Calculated properties

[r2SCAN on HSE06 geometries] alpha-quartz silica, defect pair of a Zr atom occupying a Si lattice site and a S atom occupying an O lattice site (ZrSi–SO), charge -1, spin 1/2, about C1 symmetry, nucleus: S with 1 Si at 2.02 Å and 1 Zr at 2.47 Å, part of the defect, 2.47 Å from the atom with the most spin (remark: the isotropic part lacks core polarization): ³³S Fermi contact hyperfine coupling = 0.33 MHz, ³³S axial hyperfine coupling constant b (where A∥ = a + 2b) = 4.92 MHz
[DD-PBE0 on HSE06 geometries] monoclinic HfO2 (P21/c), C on O's site next to S on O's site, charge +1, spin 1/2, on the O site with 3 Hf at a mean 2.08 Å and the O site with 3 Hf at a mean 2.08 Å, about C1 symmetry, nucleus: S with 1 C at 1.72 Å and 4 Hf at 2.42 to 3.06 Å, part of the defect, 1.72 Å from the atom with the most spin (remark: the isotropic part lacks core polarization): ³³S Fermi contact hyperfine coupling = -4.69 MHz, ³³S axial hyperfine coupling constant b (where A∥ = a + 2b) = 10.5 MHz